Simulation summary

crystal	case	functional	remark	result
non-crystalline In–Ga–Zn oxide with [In]:[Ga]:[Zn] = 2:1:2	O atom (bonded to 2 In and 2 Zn; 2.77 Å from the defect) at interstitial H (charge -1; as H on metal; nearest metals Zn at 1.8 Å, In at 1.9 Å, Zn at 2.4 Å, In at 3.3 Å and Zn at 3.4 Å)	HSE06 on r²SCAN geometries	such values missed their lab check; a learned potential made the glass; usually not the lowest form at this charge	oxygen-17 quadrupolar coupling C_Q -2.18 MHz
reduced-density amorphous InGaZnO₄ (ρ = 5.53 g cm⁻³)	O atom (bonded to 1 In and 2 Ga at 1.80 to 2.08 Å), defect-free quenched configuration #7	HSE06 on r²SCAN geometries	such values missed their lab check; a learned potential made the glass	oxygen-17 quadrupolar coupling C_Q 5.59 MHz
amorphous ternary oxide containing indium and zinc in a mole ratio of 1 to 1	O atom (bonded to 3 In and 1 Zn at 2.00 to 2.26 Å), defect-free quenched configuration #4	DFT-r2SCAN	such values missed their lab check; a learned potential made the glass	oxygen-17 quadrupolar coupling C_Q -1.23 MHz; EFG asymmetry parameter η 0.56
non-crystalline In–Ga–Zn oxide with [In]:[Ga]:[Zn] = 1:1:2	O atom (bonded to 2 In and 2 Zn at 1.92 to 2.22 Å), defect-free quenched configuration #5	LAK on r²SCAN geometries	such values missed their lab check; a learned potential made the glass	oxygen-17 quadrupolar coupling C_Q -1.98 MHz
amorphous Ga2O3	O atom (bonded to 4 Ga at 1.83 to 2.09 Å), defect-free, quenched sample 3	DFT-r2SCAN	such values missed their lab check; a learned potential made the glass	oxygen-17 quadrupolar coupling C_Q -3.10 MHz; EFG asymmetry parameter η 0.77
non-crystalline In–Ga–Zn oxide with [In]:[Ga]:[Zn] = 10:1:1	O atom (bonded to 3 In at 2.12 to 2.20 Å), defect-free quenched configuration #1	HSE06 on r²SCAN geometries	such values missed their lab check; a learned potential made the glass	oxygen-17 quadrupolar coupling C_Q -4.78 MHz
In₂O₃ in the amorphous state	O atom (bonded to 4 In at 2.11 to 2.26 Å), defect-free quenched configuration #1	LAK on r²SCAN geometries	such values missed their lab check; a learned potential made the glass	oxygen-17 quadrupolar coupling C_Q 1.50 MHz
amorphous ternary oxide containing indium and gallium in a mole ratio of 3 to 1	O atom (bonded to 4 In; 3.52 Å from the defect) at an O vacancy holding two H (charge 0; as two H on metals; the missing O was bonded to 3 In; nearest metals In at 1.9 Å, In at 2.1 Å, In at 2.1 Å, In at 3.7 Å and In at 3.7 Å)	HSE06 on r²SCAN geometries	such values missed their lab check; a learned potential made the glass	oxygen-17 quadrupolar coupling C_Q 1.51 MHz